First-principles data

tetragonal SnO2 (P42/mnm) with 6.25% of the Sn atoms replaced by Zr (1.7×10²¹ cm⁻³), periodic array of neutral dopants, at the undoped r2SCAN lattice, no spin-orbit coupling | r²SCAN (remark: not checked against measurements) | centroid of the Zr d resonance in the conduction band with respect to the VBM: 5.20 eV | E_min − E_VBM for the Zr d level in the conduction band: 4.21 eV | top of the Zr d states in the conduction band, measured from the valence band maximum: 6.34 eV | occupied fraction of the conduction-band zirconium d level: 0.0 % | weight on the Zr site of the Zr d level in the CB: 57 %